Calculated properties

The Ca<sub>Mg</sub> defect (next to 4 Mg and 12 Ni) in Ni<sub>8</sub>YMg<sub>3</sub> in R3m, #160 (1 of 12 replaced) was studied in GGA-PBEsol, where its DOS within ~0.4 eV of E<sub>F</sub> equals 0.917 states/eV per atom.

CrHfP in Pnma, #62 was studied in r2SCAN meta-GGA, where its DOS within ~0.4 eV of E<sub>F</sub> equals 0.673 states/eV per atom, its degree of spin polarisation around E<sub>F</sub> equals 35.37 % and its maximum spin magnetic moment on a single atom equals 1.528 μB.

The Ni<sub>Zr</sub> defect in Zr<sub>3</sub>O in P6<sub>3</sub>22, #182 (1 of 18 replaced) was studied in HSE06 hybrid DFT, where its DOS within ~0.4 eV of E<sub>F</sub> equals 0.445 states/eV per atom.

The W<sub>Nb</sub> defect in 2H-niobium diselenide (1 of 8 replaced) was studied in DFT-LDA, where its DOS within ~0.4 eV of E<sub>F</sub> equals 0.670 states/eV per atom.

CrHf<sub>4</sub>N<sub>3</sub> in P6<sub>3</sub>/mmc, #194 was studied in DFT-LDA, where its DOS within ~0.4 eV of E<sub>F</sub> equals 0.546 states/eV per atom, its degree of spin polarisation around E<sub>F</sub> equals -4.76 % and its maximum spin magnetic moment on a single atom equals 2.011 μB.

Within HSE06 hybrid DFT, the neutral V<sub>Y</sub> defect in Al<sub>3</sub>PtY<sub>3</sub>Si<sub>2</sub> in P-62m, #189 (27-atom simulation cell) is found to have a DOS within ~0.4 eV of E<sub>F</sub> of 0.263 states/eV per atom.

Within optB88-vdW, In<sub>2</sub>AgNb in P4/mmm, #123 is found to have a DOS within ~0.4 eV of E<sub>F</sub> of 0.407 states/eV per atom.

RaIrPtSe5O in P1 was studied in mBEEF, where its DOS within ~0.4 eV of E<sub>F</sub> equals 0.614 states/eV per atom.

The In<sub>Pd</sub> defect in Pd<sub>3</sub>V in P6<sub>3</sub>/mmc, #194 (1 of 18 replaced) was studied in HSE06 hybrid DFT (remark: doubtful: the cells may be in different spin or electronic states, so their differences needn't come from the stated change), where its DOS within ~0.4 eV of E<sub>F</sub> equals 0.306 states/eV per atom, its degree of spin polarisation around E<sub>F</sub> equals 25.40 % and its maximum spin magnetic moment on a single atom equals 2.050 μB.

Within GGA-PBEsol, AlRu<sub>2</sub>BiO<sub>6</sub> in R3, #146 is found to have a DOS within ~0.4 eV of E<sub>F</sub> of 0.542 states/eV per atom, a degree of spin polarisation around E<sub>F</sub> of -43.52 % and a maximum spin magnetic moment on a single atom of 0.679 μB.

Within GGA-PBEsol, Ba2NiP in R3m is found to have a DOS within ~0.4 eV of E<sub>F</sub> of 0.666 states/eV per atom.

Within r2SCAN meta-GGA, ZrNbMo2Cr4C4 in I4mm is found to have a DOS within ~0.4 eV of E<sub>F</sub> of 0.605 states/eV per atom, a polycrystalline shear modulus in the Voigt-Reuss-Hill approximation of 155.2 GPa, a Young's modulus (Voigt–Reuss–Hill average) of 390.7 GPa, a mixing enthalpy with respect to P4mm NbMoCr<sub>2</sub>C<sub>2</sub> and P4mm ZrMoCr<sub>2</sub>C<sub>2</sub> of -0.167 meV/atom, a VRH Poisson's ratio of 0.259 and a speed of sound (longitudinal, polycrystalline) of 7.918 km/s.

Within WC, the Si<sub>Ti</sub> defect (11-fold site) in titanium in P6/mmm, #191 (1 of 36 replaced) is found to have a DOS within ~0.4 eV of E<sub>F</sub> of 1.195 states/eV per atom.

The In<sub>Sc</sub> defect in ZrScTe in P4/nmm, #129 (1 of 8 replaced) was studied in GGA-PBEsol, where its DOS within ~0.4 eV of E<sub>F</sub> equals 0.793 states/eV per atom.

Within GGA-PBEsol, Ta2W3Mo2 in C2/m is found to have a DOS within ~0.4 eV of E<sub>F</sub> of 0.537 states/eV per atom.

Within HSE06 hybrid DFT, the neutral V<sub>Sr</sub> defect (site 1 of 7) in ordered Ba<sub>0.0625</sub>Sr<sub>0.9375</sub> in P4/mmm, #123 (32-atom simulation cell) is found to have a DOS within ~0.4 eV of E<sub>F</sub> of 1.088 states/eV per atom.